First-principles data

formula  system  functional  remark  nuclear quadrupole coupling constant C_Q of ⁶⁷Zn [MHz]
InGaZnO4 (amorphous, low density, 4.75 g/cm³)  Zn atom (bonded to 4 O; 3.50 Å from the defect) at interstitial H (charge -1; as a hydroxyl; nearest metals Zn at 2.6 Å, Zn at 2.6 Å, In at 2.7 Å, Ga at 2.8 Å and Ga at 3.1 Å)  HSE06 on r2SCAN geometries  such values missed their lab check; a learned potential made the glass; metals trap two of the electrons, and in HSE06 such forms are almost never as stable as charge +1  25.7